DFT results

compound & symmetry & theory & a-axis length [Å] & unit cell dimension b [Å] & lattice constant c [Å] & ρ [g cm⁻³] & mean nearest-neighbour distance [Å] & interaxial angle β in the conventional cell [°] \\
\hline
Ni3PtSiGe3 & Pm & DFT-PBE & 5.475 & 3.504 & 5.908 & 9.041 & 2.372 & 90.31 \\